According to HSE06-D3(BJ)//r²SCAN+rVV10, the reaction In* + 3 HCl(g) + en(g) → In vacancy holding 3 H + InCl3(en)(g) (en = ethylenediamine) at a top In atom (originally bonded to 5 O) on bare bixbyite In2O3(111) (1.78 nm² cell) (remark: not checked against measurements; the last uptake includes an O atom's return to its site) has an overall reaction energy per atom removed of -3.25 eV.

According to r²SCAN+rVV10, the reaction Al* + 3 F* + HI(g) → Al vacancy + AlF2I(g) + HF(g) at a top Al atom (originally bonded to 3 O and 3 F) on α-Al2O3(0001) slab with a fluorinated surface holding 15.3 F per nm² (simulation cell with a 1.37 nm² cross-section parallel to the surface) (remark: this method missed its lab check on which materials etch) has an overall reaction energy per atom removed of 5.18 eV.

According to r²SCAN+rVV10, the reaction Hf* + 4 F* + 3 HBr(g) → Hf vacancy + HfFBr3(g) + 3 HF(g) at a top Hf atom (originally bonded to 5 F and 1 O) on a-HfO2 surface, F surface density 6.7 nm⁻² (simulation cell with a 1.19 nm² cross-section parallel to the surface) (remark: this method missed its lab check on which materials etch; one patch of a glass that a learned potential made; the surface is metastable, as it has a lower form) has an overall reaction energy per atom removed of 4.87 eV.

According to r²SCAN+rVV10, the reaction Zr* + 4 F* + 3 HI(g) → Zr vacancy + ZrFI3(g) + 3 HF(g) at a top Zr atom (originally bonded to 6 F) on (100) surface of β-ZrF4 (simulation cell with a 1.54 nm² cross-section parallel to the surface) (remark: this method missed its lab check on which materials etch) has an overall reaction energy per atom removed of 4.33 eV.

According to ωB97M-V//r²SCAN+rVV10, the reaction Zn* + 2 F* + 2 HNMe2(g) → Zn vacancy + Zn(NMe2)2(g) + 2 HF(g) at a top Zn atom (originally bonded to 5 F) on ZnF2(110) (1.65 nm² cell) (remark: r2SCAN+rVV10 missed its lab check on which materials etch) has an overall reaction energy per atom removed of 5.11 eV.

According to rev-vdW-DF2//r²SCAN+rVV10, the reaction Ga* + 3 F* + Sn(acac)2(g) → GaF2(acac)(g) + SnF(acac)(g) at the added Ga atom (originally bonded to 6 F) on GaF3(01-12) with a single GaF3 unit added (simulation cell with a 2.01 nm² cross-section parallel to the surface) (remark: r2SCAN+rVV10 missed its lab check on which materials etch) has an overall reaction energy per atom removed of 0.98 eV.

At the rev-vdW-DF2//r²SCAN+rVV10 level, the reaction Y* + 3 F* + 3 Al(CH3)3(g) → Y vacancy + Y(CH3)3(g) + 3 AlF(CH3)2(g) at a top Y atom (originally bonded to 3 O and 3 F) on surface-fluorinated bixbyite Y2O3(111) (F coverage: 3.1 atoms/nm²) (simulation cell with a 1.94 nm² cross-section parallel to the surface) (remark: r2SCAN+rVV10 missed its lab check on which materials etch) shows an overall reaction energy per atom removed of 9.68 eV.

According to ωB97M-V//r²SCAN+rVV10, the reaction Mn* + 2 Cl* + 2 Hhfac(g) → Mn vacancy + Mn(hfac)2(g) + 2 HCl(g) at a top Mn atom (originally bonded to 5 Cl) on MnCl2(10-14) (simulation cell with a 1.58 nm² cross-section parallel to the surface) (remark: r2SCAN+rVV10 missed its lab check on which materials etch) has an overall reaction energy per atom removed of 2.54 eV.

At the r²SCAN+rVV10 level, the reaction Ni* + 2 Cl* + PMe3(g) → NiCl2(PMe3)(g) at the added Ni atom (originally bonded to 4 Cl) on NiCl2(10-14) with one added NiCl2 unit (1.44 nm² cell) (remark: not checked against measurements; a structure isn't fully relaxed; another spin state is close in energy) shows an overall reaction energy per atom removed of -0.25 eV.

At the r²SCAN+rVV10 level, the etch reaction CoCl2(s) + 2 CH3OH(g) → Co(OCH3)2(g) + 2 HCl(g) of CoCl2 bulk phase (R-3m) shows an overall reaction energy per atom removed of 3.74 eV.

According to r²SCAN+rVV10, the reaction Al* + 3 F* + 3 Hacac(g) → Al(acac)3(g) + 3 HF(g) at the added Al atom (originally bonded to 5 F) on α-AlF3(01-12) with a single AlF3 ad-unit (simulation cell with a 1.92 nm² cross-section parallel to the surface) (remark: this method missed its lab check on which materials etch) has an overall reaction energy per atom removed of 2.30 eV.

According to rev-vdW-DF2//r²SCAN+rVV10, the reaction Hf* + 4 F* + Zn(C2H5)2(g) → Hf vacancy + HfF3(C2H5)(g) + ZnF(C2H5)(g) at a top Hf atom (originally bonded to 6 F) on HfF4(100) (simulation cell with a 1.52 nm² cross-section parallel to the surface) (remark: r2SCAN+rVV10 missed its lab check on which materials etch) has an overall reaction energy per atom removed of 3.70 eV.